First-principles data

an In dangling bond (backed by two As and one O) with added F near the interface of HfO2 on In-terminated InAs(001), 0.2 Å into the InAs from interface 1, the upper cation-terminated (001) face of InAs against HfO2
functional: HISS
remark: one site in one model; shallow levels aren't counted; a lower structure may be missing; the passivant also bonds to other atoms
defect charge q stable over the whole InAs bandgap: 0.00 e